First-principles data

Formula; Space group; Theory; Result
Ba3LaLuS6; R-3c; r²SCAN+rVV10; "Ba-site Vzz 4.92 ×10²¹ V/m²; barium electric field gradient (EFG) asymmetry parameter 0.06; absolute value of the nuclear quadrupole coupling constant of barium 28.1 MHz; highest nuclear quadrupole resonance frequency of barium 14.1 MHz; La-site Vzz -17.8 ×10²¹ V/m²; lanthanum electric field gradient (EFG) asymmetry parameter 0.00"
SiH2S; Pmmn; r²SCAN+rVV10; "Si-site Vzz -5.16 ×10²¹ V/m²; silicon electric field gradient (EFG) asymmetry parameter 0.91; H-site Vzz 1.37 ×10²¹ V/m²; hydrogen electric field gradient (EFG) asymmetry parameter 0.01; absolute value of the nuclear quadrupole coupling constant of hydrogen 0.095 MHz; highest nuclear quadrupole resonance frequency of hydrogen 0.071 MHz"